Computed values

Task: estimate the r²SCAN+rVV10 result for non-crystalline GeSbSe (atomic ratio Ge:Sb:Se = 10:29:61) (remark: a learned potential made the glass; this method failed its lab check; its conductivities tend to be low).
Answer: Allen-Feldman thermal conductivity (600 K) 0.163 W/(m K)

Task: estimate the r²SCAN+rVV10 result for non-crystalline Sn–In–O (21.4 at.% Sn, 14.3 at.% In and 64.3 at.% O) (remark: a learned potential made the glass).
Answer: electronic dielectric constant 4.36 and static dielectric constant 15.3

Task: estimate the HSE06 hybrid DFT result for titanium on the germanium site in non-crystalline GeO2 (remark: this method missed its lab check; a learned potential made the glass; only 3 of 6 sites gave a value).
Answer: standard deviation over sites of the vertical level above valence band (charge -2 to -1) 0.35 eV

Q: What does r²SCAN+rVV10 give for amorphous Si26Ge24Te26Se24 (remark: a learned potential made the glass; this method failed its lab check; its conductivities tend to be low)?
A: The Allen-Feldman thermal conductivity (100 K) is 0.136 W/(m K), the Allen-Feldman thermal conductivity (150 K) is 0.145 W/(m K), the Allen-Feldman thermal conductivity (200 K) is 0.149 W/(m K), the Allen-Feldman thermal conductivity (250 K) is 0.152 W/(m K), the Allen-Feldman thermal conductivity (400 K) is 0.154 W/(m K) and the Allen-Feldman thermal conductivity (500 K) is 0.155 W/(m K).

Q: What does r2SCAN meta-GGA give for fluorine on the oxygen site in non-crystalline SiO2 (site average) (remark: the same calculation in HSE06 failed its lab check; a learned potential made the glass)?
A: The transition level above valence band (+1/0) is 3.79 eV, the transition level above valence band (0/-1) is 4.26 eV and the transition level above valence band (+1/-1) is 4.03 eV.

Q: What does r²SCAN+rVV10 give for non-crystalline Zn–Sn–O (25 at.% Zn, 16.7 at.% Sn and 58.3 at.% O) (remark: a learned potential made the glass; this method failed its lab check; its conductivities tend to be low)?
A: The Allen-Feldman thermal conductivity (100 K) is 0.474 W/(m K), the Allen-Feldman thermal conductivity (150 K) is 0.619 W/(m K), the Allen-Feldman thermal conductivity (200 K) is 0.717 W/(m K), the Allen-Feldman thermal conductivity (250 K) is 0.784 W/(m K), the Allen-Feldman thermal conductivity (400 K) is 0.886 W/(m K) and the Allen-Feldman thermal conductivity (500 K) is 0.916 W/(m K).

Task: estimate the r2SCAN meta-GGA result for non-crystalline CuTiNiN (atomic ratio Cu:Ti:Ni:N = 63:14:7:16) (remark: a learned potential made the glass; the alloy has partly unmixed; some cells are partly ordered; not converged).
Answer: thermopower at 300 K -1.7 μV/K

Q: What does r2SCAN meta-GGA give for non-crystalline Hf–Al–Y–O–N (21.2 at.% Hf, 9.1 at.% Al, 7.6 at.% Y, 51.6 at.% O and 10.6 at.% N) (remark: a learned potential made the glass)?
A: The static dielectric constant is 18.164.

Q: What does r²SCAN+rVV10 give for non-crystalline Al–Ba–Sr–O–N (34.6 at.% Al, 5.5 at.% Ba, 5.5 at.% Sr, 37.6 at.% O and 16.9 at.% N) (remark: a learned potential made the glass)?
A: The Cahill-Pohl minimum thermal conductivity at 300 K is 1.1 W/(m K), the Cahill-Pohl minimum thermal conductivity at high temperature is 1.3 W/(m K), the longitudinal speed of sound is 6.52 km/s and the transverse speed of sound is 3.53 km/s.

Task: estimate the r²SCAN with HSE06's shift result for non-crystalline GeSbTeSe (atomic ratio Ge:Sb:Te:Se = 15:12:26:47) (remark: a learned potential made the glass; this method failed a lab check: Tauc gap, between like materials).
Answer: calculated Tauc gap 1.114 eV

Q: What does r²SCAN+rVV10 give for non-crystalline Al–Ba–B–O–N (34.3 at.% Al, 10.4 at.% Ba, 2.4 at.% B, 28.1 at.% O and 24.9 at.% N) (remark: a learned potential made the glass)?
A: The longitudinal speed of sound is 6.27 km/s and the transverse speed of sound is 3.44 km/s.

Q: What does r²SCAN+rVV10 give for non-crystalline Zr–Zn–Nb–Te–O (26.6 at.% Zr, 4.5 at.% Zn, 1.7 at.% Nb, 1.7 at.% Te and 65.5 at.% O) (remark: a learned potential made the glass; this method failed its lab check; its conductivities tend to be low)?
A: The Allen-Feldman thermal conductivity at 300 K is 0.966 W/(m K) and the thermal diffusivity at 300 K is 0.387 mm²/s.

Q: What does r²SCAN+rVV10 give for non-crystalline BN:H (39 at.% B, 26 at.% N and 35 at.% H, mass density 2.630 g cm⁻³) (remark: a learned potential made the glass; the glass is under strong stress; this method failed its lab check; its conductivities tend to be low)?
A: The Allen-Feldman thermal conductivity (100 K) is 0.485 W/(m K), the Allen-Feldman thermal conductivity (150 K) is 0.879 W/(m K), the Allen-Feldman thermal conductivity (200 K) is 1.24 W/(m K), the Allen-Feldman thermal conductivity (250 K) is 1.55 W/(m K), the Allen-Feldman thermal conductivity (400 K) is 2.19 W/(m K) and the Allen-Feldman thermal conductivity (500 K) is 2.45 W/(m K).

Q: What does r2SCAN meta-GGA give for amorphous Co61P21Ta18 (remark: a learned potential made the glass; this method failed its lab check)?
A: The vibrational thermal conductivity at 300 K is 0.65 W/(m K).

Task: estimate the r²SCAN with HSE06's shift result for non-crystalline Hf–Si–Al–O–N (22.8 at.% Hf, 11 at.% Si, 4.2 at.% Al, 38.5 at.% O and 23.6 at.% N) (remark: a learned potential made the glass).
Answer: calculated Tauc gap 4.025 eV and refractive index at 633 nm 2.139

Q: What does HSE06 hybrid DFT give for ytterbium on the scandium site in non-crystalline Sc2O3 (site average) (remark: this method missed its lab check; a learned potential made the glass; often inside a band)?
A: The vertical level above valence band (charge 0 to -1) is 5.54 eV and the vertical level below conduction band (charge 0 to -1) is -0.06 eV.